Calculated properties

## elementary step TaF5* → TaF4* + F* on the Si termination of TaSi2(10-12) at 6.5 nm⁻² I precoverage, supercell area of 1.53 nm²
rev-vdW-DF2 results
remark: the search may have missed a lower arrangement of the layer
Ta-F bond length in the transition state (breaking bond): 4.20 Å
TS imaginary mode frequency with a frozen slab (absolute value): 113 1/cm
net atomic Bader charges summed over the adsorbate in the transition state: -0.48 e
zero-point vibrational energy correction to the forward reaction barrier: -0.02 eV